First-principles data

a single Ge adatom on uncoated ZrN(100) was studied in r2SCAN+rVV10 (remark: the program warned about an electronic state), where its distance to the nearest Zr atom (at the easiest hop's saddle) equals 2.69 Å, its height above the clean surface's outermost atom (at the easiest hop's saddle) equals 2.06 Å, its Bader charge (at the easiest hop's saddle) equals -0.48 e and its magnitude of its Hirshfeld spin moment (at the easiest hop's saddle) equals 0.00 μB.